{"formula": "monolayer NbOFCl in the NbOI2 structure, F on the upper side and Cl on the lower side", "case": "with no polar displacement, on its own relaxed lattice", "xc": "r2SCAN", "remark": "not checked against measurements", "energy relative to the polar form [meV per 8-atom cell]": 11.24}